Computed values

formula  space group  case  functional  remark  result
clean (110)-oriented NiAl surface  -  Cl atom (bonded to W, and to Al of the surface; one of 4 alike) of intact adsorbed WCl5, areal coverage of 1.08 per square nanometer  r2SCAN on r2SCAN+rVV10 geometries  may include a change of magnetic state  net Bader charge of the core-ionized chlorine atom, core-hole charge included -0.09 e; ΔN_Bader of the adsorbate (core-hole state minus ground state, overestimates charge transfer) 0.62
cubic Y2O3  Ia-3  F on O's site, charge 0, spin 1/2, about C1 symmetry, nucleus: Y with 5 O at 2.21 to 2.37 Å and 1 F at 2.60 Å, with the most spin  r2SCAN on HSE06 geometries  this charge is never the stable one  N↑ − N↓ in the atom's Voronoi cell 0.225 electrons
Hf2Si  I4/mcm  interstitial Hf  r2SCAN + transition-state theory with r2SCAN vibrations  this method missed its lab check on diffusion in compounds; a lower path may exist  log10 D_d ∥ c (defect diffusivity in cm²/s, T = 300 °C) -7.8
In-Ga-Zn oxide (amorphous, 2:2:1 metal atomic ratio)  -  O atom (neighbours Ga at 1.82 Å (which has 4 O), Ga at 1.86 Å (4 O), In at 2.16 Å (4 O); 2.82 Å from the defect) at interstitial H (charge -1; as H on metal; nearest metals In at 1.7 Å, Ga at 2.5 Å, Ga at 2.6 Å, Zn at 3.2 Å and Ga at 3.3 Å)  HSE06 ΔSCF on r2SCAN geometries  not checked against measurements; a learned potential made the glass; usually not the lowest form at this charge; includes a lasting rearrangement of the glass; without the cell's charged background, about 0.2 eV higher per unit of positive charge  O 1s XPS binding energy shift vs. the mean over O atoms in the defect-free film 0.01 eV
methylated amorphous SiO2 (a model of SiOCH), with 2.8 Si-CH3 and 1.4 OH per nm²  -  WCl5 adsorbed, 1.45 nm² cell  HSE06-D3(BJ)//r2SCAN+rVV10  not checked against measurements; one patch of a glass that a learned potential made; the slab may have a lower form  E_ads of the molecule (negative = bound) -1.03 eV
gas-phase ion-pair formation e⁻ + Si(OtBu)3 → Si(OtBu)2⁺ + OtBu⁻ + e⁻  -  -  ωB97M-V//ωB97X-D3(BJ)  not checked against measurements  thermodynamic threshold energy at 0 K 8.99 eV
Hf0.5Zr0.5O2:Be (Pca2₁, 6.25% cation-site substitution, 3.12% of O sites vacant for charge balance)  -  σ = 0, Hf15Zr15Be2O62 SQS (one configuration), homogeneous P reversal through Pbcm, O anions traversing the metal planes  GGA-PBEsol  the same calculation in r2SCAN+rVV10 missed its lab check; real films switch at far lower fields  homogeneous-switching coercive field from the path's steepest slope, forward 20.9 MV/cm; intrinsic switching field from the maximum slope of the energy path, backward 22.1 MV/cm
gas-phase dissociative electron attachment e⁻ + GeMe2(NH2) → GeMe2 + NH2⁻  -  -  CCSD(T)//ωB97X-D3(BJ)  not checked against measurements; a structure keeps a stray imaginary mode  thermodynamic threshold energy at 0 K 1.80 eV
monoclinic HfO2  P21/c  Mo_i, spin-polarized, total moment 1 μB at charge state -1 and 0 μB at charge state -2  DD-r2SCAN  such values missed their lab check  E_abs for electron photoemission to the conduction band from q = -2 (vertical) 1.64 eV
bare (0001) face of cobalt  -  reaction [C5H14NSi]* + HfCl4 → Cl* + [C5H14NSi]HfCl3* at a full inhibitor layer of (dimethylamino)trimethylsilane (bound by SiMe3(NMe2) → SiC5H14N* + ½ H2; 2.0 per nm²), 1.47 nm² supercell, gas pressure 10 Pa  transition-state theory on r2SCAN+rVV10  not checked against measurements; from a constrained structure, not a true saddle; the rate leaves out the wait in a deeper state, so may be far too fast; the top may be a constrained point on the way into the layer; with estimated vibrations  log10(net TOF / s⁻¹) at 150 °C, without competing reactions 4.1; log10(net TOF / s⁻¹) at 250 °C, without competing reactions 3.7; log10(net TOF / s⁻¹) at 350 °C, without competing reactions 2.9
gas-phase oxidative addition Ru(C2H5)Cp(CO) + H2O → RuH(C2H5)Cp(OH)(CO)  -  -  r2SCAN-D4//ωB97X-D3(BJ)  the same calculation in ωB97M-V missed its lab check on transition metals' reaction enthalpies; a species has a lower, rearranged form  ΔH of reaction at 298 K 44.9 kJ/mol
elementary step Ti(cyclo[CCHCHCHCHCH])* → Ti* + cyclo[CCHCHCHCHCH]* over Al3Ti(110) with Al termination  -  -  harmonic transition-state theory on r2SCAN+rVV10//rev-vdW-DF2  the same calculation in rev-vdW-DF2 missed its lab check on barriers; may include the slab's own magnetism; the saddle has no imaginary mode on a rigid slab; the program warned about an electronic state  log10(k_1/s⁻¹), forward step, T = 200 °C -6.8; log10(k_1/s⁻¹), forward step, T = 300 °C -3.2; log10(k_1/s⁻¹), forward step, T = 400 °C -0.7